At the r2SCAN+rVV10 level, CdHg4Se5 (space group I-4m2) shows a C11 of 72.9 GPa, a C12 of 32.1 GPa, a C13 of 48.2 GPa, a C33 of 62.4 GPa, a C44 of 20.0 GPa and a C66 of 6.7 GPa.
At the r2SCAN level, Ni3Pt2Sn4 (space group P3m1) shows a C11 of 211 GPa, a C12 of 121 GPa, a C13 of 84.8 GPa, a C33 of 261 GPa, a C44 of 58.1 GPa and a C14 of -5.8 GPa.